DFT results

Formula & Space group & Case & Theory & Remark & Result & lab value \\
\hline
rhombohedral K$_{2}$Al$_{2}$ZrO$_{6}$ & R-3m & - & r2SCAN meta-GGA & doubtful & hole mass (harmonic mean over directions) 1.771 m_e & - \\
hexagonal TaMoS$_{2}$Te$_{2}$ & P-6m2 & I substituting for Te, 1 in 8 & DFT-LDA & - & density of states within about 0.4 eV of the Fermi level 0.488 states/eV per atom & - \\
B1 rubidium chloride & - & (001)-oriented surface, 16.3 Å film & SevenNet-l3i5 (machine-learned potential) & - & surface energy 0.10 J/m² & - \\
orthorhombic Cs$_{2}$PbSnBr$_{3}$Cl$_{3}$ & Cmmm & - & DFT (PBE) & - & volume 40.0 Å³ per atom & - \\
B1 lead selenide & - & (001)-oriented surface, 15.3 Å film & SCAN & - & electron affinity 3.71 eV & PbSe (Fm-3m): electron affinity 4.2 eV \\
orthorhombic TaMo & Cmmm & (010)-oriented surface, 7.0 Å film & DFT (PBE) & - & work function 4.70 eV & - \\
orthorhombic CdAs & Pbca & (001)-oriented surface, 8.2 Å film & SevenNet-l3i5+D3(BJ) (machine-learned potential) & - & surface energy 0.60 J/m² & - \\
rhombohedral ordered In$_{0.5}$Al$_{0.5}$P$_{0.5}$As$_{0.5}$ & R3m & - & r2SCAN meta-GGA & - & calculated smallest direct gap 1.527 eV & - \\